Simulation summary

r²SCAN gives Ti4La2O11 (#15) a linear pressure coefficient of Eg of 7.0 meV/GPa, a calculated slope of Eg versus the natural logarithm of volume of -0.97 eV, a calculated volume deformation potential of the minimum direct band gap of -1.13 eV and a K of 140 GPa.
r2SCAN+rVV10 gives Mg2Ba2As3 (#12) a linear pressure coefficient of Eg of -7.9 meV/GPa, a calculated slope of Eg versus the natural logarithm of volume of 0.37 eV, a calculated volume deformation potential of the minimum direct band gap of 0.13 eV and a K of 46.5 GPa.